Computed values

Y5Ge (space group C2/m)
functional: DFT-HSE06
computed E_gap: 0.00 eV

Bi2Ge2O7 (space group C2/m), on the lattice of Bi2Si2O7
functional: DFT-HSE06
computed E_gap: 3.12 eV

Hf2Ru (space group No. 164)
functional: HSE12
computed E_gap: 0.00 eV

ordered Ge0.375Si0.625 (space group No. 160), +1.6% strain along [0001], no Poisson relaxation
functional: DFT-HSE06
computed E_gap: 0.96 eV